{"compound": "TiHfSi4", "space_group": "Amm2", "system": "V_{Si}⁰ center (site 3 of 4), 30-atom cell", "method": "PBE", "density of states N(E) averaged over approximately E_F ± 0.4 eV [states/eV per atom]": 0.293}
{"compound": "MoWTe4", "space_group": "Cm", "method": "r²SCAN", "calculated minimum direct energy gap [eV]": 1.142}
{"compound": "AlInSc2YN5(010) surface", "space_group": "Imm2", "system": "9.2 Å film", "method": "HSE06", "calculated minimum direct energy gap [eV]": 2.062}
{"compound": "MoCrW2O12", "space_group": "Pmm2", "method": "WC", "enthalpy of formation [eV atom⁻¹]": -2.0}
{"compound": "corundum-type indium sesquioxide(0001) surface", "system": "4.9 Å film", "method": "HSE06@PBE", "ionization potential (IP) [eV]": 6.7, "experiment": "In2O3 (Ia-3): ionisation energy 8.15 eV"}
{"compound": "SnTiNiCoO6", "space_group": "R3", "method": "PBEsol", "enthalpy of formation [eV atom⁻¹]": -1.7}
{"compound": "CuZnSe2", "space_group": "R3m", "system": "neutral Se-on-Cu antisite, 28-atom cell, from the pure elements", "method": "PBE", "formation energy [eV]": 0.6}
{"compound": "CuClBr", "space_group": "Cm", "system": "isolated sheet, 1 layer", "method": "LDA", "density of states N(E) averaged over approximately E_F ± 0.2 eV [states/eV per atom]": 0.952}
{"compound": "Zr2NbN3", "space_group": "P-3m1", "system": "(10-10) surface, 8.3 Å film", "method": "SevenNet-0 (machine-learned potential)", "specific surface energy [J m-2]": 1.9}
{"compound": "Ga3InP4", "space_group": "R3m", "system": "Sb_{P} center (site 2 of 4), 1 in 16", "method": "PBE", "calculated largest spacing between adjacent energy levels near the Fermi level [eV]": 0.629, "calculated energy of the lowest unoccupied state relative to the highest occupied state [eV]": 0.629}
{"compound": "β-tin(IV) nitride(0001) surface", "system": "3.4 Å film", "method": "PBE", "EA [eV]": 4.8}
{"compound": "TiGeSi(110) surface", "space_group": "F222", "system": "4.3 Å film", "method": "PBEsol", "remark": "doubtful", "work function Φ [eV]": 4.0}
{"compound": "ZrHfSrBaO6", "space_group": "Cm", "method": "SevenNet-l3i5 (machine-learned potential)", "BaSrHf2O6–BaSrZr2O6 mixing energy (Imm2 endmembers as reference) [meV atom⁻¹]": -0.253}
{"compound": "L12 FeNi3(111) surface", "system": "6.1 Å film", "method": "PET-OMat-S (machine-learned potential)", "specific surface energy [J m-2]": 2.1}
{"compound": "Ir2MoZrSi2", "space_group": "Pmn21", "method": "LDA", "density of states N(E) averaged over approximately E_F ± 0.4 eV [states/eV per atom]": 0.581}
{"compound": "tetragonal zirconium oxide(100) surface", "system": "9.1 Å film", "method": "LDA", "calculated minimum direct energy gap [eV]": 3.022, "experiment": "ZrO2 (tetragonal, P42/nmc): smallest direct gap 5.87 eV (film, nanostructure, 5 nm layers in Al2O3 nanolaminate, Al2O3 absorption subtracted, optical transmission and reflection)"}
{"compound": "O3-type sodium thiochromite(11-20) surface", "space_group": "R-3m", "system": "8.8 Å film", "method": "r²SCAN", "ionization potential (IP) [eV]": 4.5}
{"compound": "zinc-blende CdS", "space_group": "F-43m", "method": "PET-MAD-S 1.6 (machine-learned potential)", "longitudinal sound velocity v_l (polycrystalline) [km/s]": 4.107, "shear sound speed (polycrystalline) [km/s]": 1.747, "Debye temperature (elastic) [K]": 200.1, "experiment": "CdS (P63mc): longitudinal speed of sound 4.5 km/s (single crystal, 300 K, piezoelectrically active mode); CdS (hexagonal, class 6mm, P63mc): transverse speed of sound 1800 m/s (piezoelectrically stiffened shear mode v4D); CdS (wurtzite, P63mc): Debye temperature 220 K"}
{"compound": "Al6Ag", "space_group": "C2/m", "system": "V_{Al}⁰ center (next to 3 Ag and 9 Al), 28-atom cell, Al-rich", "method": "PBEsol", "remark": "doubtful", "formation energy [eV]": 0.6}
{"compound": "BN", "space_group": "Fmm2", "system": "sheet, 2 layers", "method": "rev-vdW-DF2", "ionization potential (IP) [eV]": 5.9}
{"compound": "Zn2CdMgO4", "space_group": "Amm2", "method": "MACE-MPA-0 (machine-learned potential)", "V/N [Å3/atom]": 14}
{"compound": "sphene (calcium titanosilicate)", "space_group": "C2/c", "system": "V_{Ca}⁰ center, 32-atom cell", "method": "r²SCAN", "total spin magnetic moment of the cell [μ_B]": 2, "largest single-site spin moment (m_max) [μ_B]": 0.506}
{"compound": "tetragonal strontium tin oxide", "method": "PBEsol", "crystallographic density D_x [g/cm³]": 6.367, "average nearest-neighbour interatomic distance [Å]": 2.162, "unit-cell edge length a [Å]": 5.670, "unit cell dimension c [Å]": 8.254, "mean nearest-neighbour (NN) distance of tin for a coordination number of 6 [Å]": 2.059, "experiment": "SrSnO3 (perovskite, Pnma): density 6.434 g/cm³ (from unit-cell volume)"}
{"compound": "Sn2S3Te", "space_group": "Ima2", "system": "Bi_{Sn} center (next to 4 S and 2 Te), 12.5% Bi", "method": "PBEsol", "density of states N(E) averaged over approximately E_F ± 0.4 eV [states/eV per atom]": 0.229}